DFT results

Cd₃PtGa₃Ge₂ [P-62m] was studied in r²SCAN (remark: doubtful), where its average nearest-neighbor distance equals 2.703 Å and its ⟨dNN⟩ (Cd site, 11-fold coordination) equals 3.061 Å.
Within r²SCAN, Ca2Pt2In [C2/c] (+1.5% biaxial strain in the (100) plane, other dimensions held) is found to have an average nearest-neighbor distance of 2.830 Å, a shortest Ca–neighbor distance in the first coordination shell of 3.071 Å and a distance from calcium to the furthest atom in its first coordination sphere of 3.797 Å.
Within r²SCAN, MnP-type zirconium monotelluride [Pnma] (+3% [010]/[001] shear strain) is found to have an average nearest-neighbor distance of 2.885 Å, a shortest Zr–neighbor distance in the first coordination shell of 2.885 Å and a distance from zirconium to the furthest atom in its first coordination sphere of 3.299 Å.
AuCuAgSn [Ama2] (keeping the AuCuNiSn lattice) was studied in r²SCAN, where its average nearest-neighbor distance equals 2.675 Å and its ⟨dNN⟩ (Ag site, 12-fold coordination) equals 2.783 Å.
Within r²SCAN, a two-dimensional crystal of aluminum monoselenide (AlSe) (biaxially strained in plane by -1%) is found to have an average nearest-neighbor distance of 2.438 Å, a vertical distance between the top and bottom atoms of 4.894 Å, a shortest Se–neighbor distance in the first coordination shell of 2.438 Å and a distance from selenium to the furthest atom in its first coordination sphere of 2.438 Å.
W₂S₃ [P2₁/m] (+1% biaxial strain in (001), no Poisson relaxation) was studied in r²SCAN, where its average nearest-neighbor distance equals 2.401 Å, its shortest W–neighbor distance in the first coordination shell equals 2.341 Å and its distance from tungsten to the furthest atom in its first coordination sphere equals 2.827 Å.
Within r2SCAN+D3(BJ), chlorine (Cl) [C2/m] is found to have an average nearest-neighbor distance of 1.998 Å, an a of 6.566 Å, a unit-cell parameter b of 3.866 Å, a cell parameter along the c axis of 4.928 Å and an average distance from the Cl site to its first coordination shell of 1.998 Å.
Within r²SCAN, BaSrPb [P4/nmm] (keeping the BaCaPb lattice) is found to have an average nearest-neighbor distance of 3.347 Å and a ⟨dNN⟩ (Sr site, 4-fold coordination) of 3.338 Å.
Within HSE06, indium tantalate (InTaO₄) [Cmcm] (-2.4% biaxial strain in (001), no Poisson relaxation) is found to have an average nearest-neighbor distance of 1.876 Å, a shortest Ta–neighbor distance in the first coordination shell of 1.803 Å and a distance from tantalum to the furthest atom in its first coordination sphere of 1.882 Å.
AgCu₄CoSn₂ [Pmm2] (+2% biaxial strain in (010), no Poisson relaxation) was studied in r²SCAN, where its average nearest-neighbor distance equals 2.631 Å, its shortest Sn–neighbor distance in the first coordination shell equals 2.684 Å and its distance from tin to the furthest atom in its first coordination sphere equals 3.179 Å.
K3OsS4 [I4/mmm] (on the lattice of Rb3OsS4) was studied in r²SCAN, where its average nearest-neighbor distance equals 2.689 Å and its average distance from the K site to its first coordination shell equals 3.496 Å.
Within r²SCAN, In₄Pd₆SnPb [C2/m] (+1% biaxial strain in (100), no Poisson relaxation) is found to have an average nearest-neighbor distance of 2.801 Å, a shortest Pd–neighbor distance in the first coordination shell of 2.733 Å and a distance from palladium to the furthest atom in its first coordination sphere of 3.638 Å.
Sc₄CoAg₂Ga [R-3m] (keeping the Sc₄CoCu₂Ga lattice) was studied in r²SCAN, where its average nearest-neighbor distance equals 2.719 Å and its ⟨dNN⟩ (Ag site, 14-fold coordination) equals 2.987 Å.
tungstenite (tungsten disulfide) [P6₃/mmc] (+2.4% [11-20]/[1-100] shear strain) was studied in HSE06+D3, where its average nearest-neighbor distance equals 2.382 Å, its shortest W–neighbor distance in the first coordination shell equals 2.382 Å and its distance from tungsten to the furthest atom in its first coordination sphere equals 2.401 Å.
VMo₂O₈ [C2/m] (keeping the TaMo₂O₈ lattice) was studied in PBEsol, where its average nearest-neighbor distance equals 1.797 Å and its ⟨dNN⟩ (V site, 6-fold coordination) equals 1.916 Å.
BaCaCo₂O₈ [C2] (keeping the BaCaIr₂O₈ lattice) was studied in r²SCAN, where its average nearest-neighbor distance equals 1.929 Å and its ⟨dNN⟩ (Co site, 6-fold coordination) equals 1.887 Å.
Within PBEsol, FeCoB₂ [Amm2] (+3% biaxial strain in (100), no Poisson relaxation) is found to have an average nearest-neighbor distance of 1.994 Å, a shortest Co–neighbor distance in the first coordination shell of 2.133 Å and a distance from cobalt to the furthest atom in its first coordination sphere of 2.180 Å.
Within PBEsol, Hf2S2SeTe [P21/m] (on the lattice of Pt2S2SeTe) is found to have an average nearest-neighbor distance of 2.521 Å and a ⟨dNN⟩ (Hf site, 6-fold coordination) of 2.590 Å.
Y₅ScNi₂Zn₄ [C2/m] (+3% biaxial strain in (001), no Poisson relaxation) was studied in r²SCAN, where its average nearest-neighbor distance equals 2.937 Å, its shortest Sc–neighbor distance in the first coordination shell equals 2.997 Å and its distance from scandium to the furthest atom in its first coordination sphere equals 3.570 Å.
Within r2SCAN+D3(BJ), C12H14N4O6Hg [P-1] (on the lattice of C12H14N4O6Zn) is found to have an average nearest-neighbor distance of 1.180 Å and a ⟨dNN⟩ (Hg site, 6-fold coordination) of 2.402 Å.
niobium trisulfide-I (+4.5% [100]/[010] shear strain) was studied in HSE06+D3, where its average nearest-neighbor distance equals 2.230 Å, its shortest Nb–neighbor distance in the first coordination shell equals 2.432 Å and its distance from niobium to the furthest atom in its first coordination sphere equals 2.657 Å.
Within PBEsol, LiInGe [F-43m] (keeping the LiInSn lattice) is found to have an average nearest-neighbor distance of 2.887 Å and a ⟨dNN⟩ (Ge site, 8-fold coordination) of 2.887 Å.
Within HSE06+D3, α-ruthenocene (C₁₀H₁₀Ru) (+1.5% [100]/[001] shear strain) is found to have an average nearest-neighbor distance of 1.131 Å, a shortest Ru–neighbor distance in the first coordination shell of 2.170 Å and a distance from ruthenium to the furthest atom in its first coordination sphere of 2.178 Å.
Within PBEsol, Pu₃Al [P4mm] (+3.6% biaxial strain in (001), no Poisson relaxation) is found to have an average nearest-neighbor distance of 2.716 Å, a shortest Al–neighbor distance in the first coordination shell of 2.979 Å and a distance from aluminum to the furthest atom in its first coordination sphere of 3.406 Å.